Simulation summary

formula  symmetry  functional  result
Mn6CoRu5  Immm  r²SCAN  site-projected magnetic moment of Co 1.46 Bohr magnetons
Na<sub>3</sub>PaNp<sub>3</sub>S<sub>8</sub>  R-3m  r²SCAN  effective mass of electrons in the (001) plane 2.3 mₑ; effective electron mass in the c direction 1.3 mₑ
ordered BaMg<sub>0.5</sub>Zn<sub>1.5</sub>In<sub>2</sub>  P-4m2  r²SCAN  In 5p electron count per atom (filled states) 3.0; occupied In 5p band center relative to the Fermi level -1.93 eV
rhombohedral perovskite CsGeI<sub>3</sub>  -  r²SCAN+rVV10  barycentre of the filled part of the I 5p band referenced to the valence band edge E<sub>v</sub> -2.61 eV
La<sub>5</sub>Cu<sub>2</sub>Zn<sub>5</sub>  C2/m  r²SCAN  electronic density of states at the Fermi level N(E<sub>F</sub>) 0.95 per eV per atom
Ca<sub>2</sub>Zn<sub>2</sub>Ga  C2/c  r²SCAN  imaginary part of the dielectric constant due to interband transitions at 0.5 eV 62; imaginary part of the dielectric constant due to interband transitions at 0.75 eV 57; imaginary part of the dielectric constant due to interband transitions at 1 eV 49; imaginary part of the dielectric constant due to interband transitions at 1.25 eV 36; imaginary part of the dielectric constant due to interband transitions at 1.5 eV 28; imaginary part of the dielectric constant due to interband transitions at 2 eV 15
C<sub>12</sub>H<sub>12</sub>CuN<sub>2</sub>O<sub>6</sub>S  C2/c  r²SCAN+rVV10  energy separation between the spin-up and spin-down valence band maxima 0.08 eV; fully spin-polarised energy range at the bottom of the conduction band 0.42 eV
VIrSn  F-43m  r²SCAN  V/N 18 Å^3/atom
Cs<sub>3</sub>TlO<sub>3</sub>  C2/m  r²SCAN+rVV10 shifted to the HSE06 gap  direct absorption onset at α = 1 μm⁻¹ 3.21 eV; calculated absorption onset relative to the band gap 0.16 eV; direct absorption onset at α = 10 μm⁻¹ 3.58 eV; direct absorption coefficient at 589 nm 0.00 per μm; ideal solar cell efficiency η (thickness L = 0.5 μm, direct absorption) 2.6 %
Sc<sub>3</sub>AuZn<sub>2</sub>  P-3m1  r²SCAN  Sc 3d electron count per atom (filled states) 2.1; occupied Sc 3d band center relative to the Fermi level -1.88 eV; Au 5d electron count per atom (filled states) 9.5; occupied Au 5d band center relative to the Fermi level -5.31 eV; Zn 3d electron count per atom (filled states) 9.9; occupied Zn 3d band center relative to the Fermi level -7.34 eV
Ca<sub>5</sub>LaZn<sub>6</sub>  Cmmm  r²SCAN  V/N 25 Å^3/atom
Sr3TiRuO7  I4mm  r²SCAN  absolute value of eQV_zz/h at the ruthenium nucleus 41.9 MHz; position of the highest-frequency peak in the ruthenium NQR spectrum 12.6 MHz